Simulation summary

LiTiO2 (P-1); r²SCAN+U; elastic tensor component C45 9.3 GPa; elastic tensor component C46 -3.8 GPa; elastic tensor component C56 -22.7 GPa
Y4Pd2Zn (R-3m); r²SCAN; elastic tensor component C11 99.9 GPa; elastic tensor component C12 60.2 GPa; elastic tensor component C13 55.2 GPa; elastic tensor component C33 92.1 GPa; elastic tensor component C44 35.4 GPa; elastic tensor component C14 8.1 GPa
Bi2SeS2 (Immm); r²SCAN+rVV10; elastic tensor component C11 86.6 GPa; elastic tensor component C12 26.6 GPa; elastic tensor component C13 21.6 GPa; elastic tensor component C22 136 GPa; elastic tensor component C23 31.3 GPa; elastic tensor component C33 40.6 GPa
Hf3MoMn8 (P1); r²SCAN; elastic tensor component C24 4.9 GPa; elastic tensor component C25 1.8 GPa; elastic tensor component C26 3.0 GPa; elastic tensor component C34 -6.3 GPa; elastic tensor component C35 -2.4 GPa; elastic tensor component C36 -1.5 GPa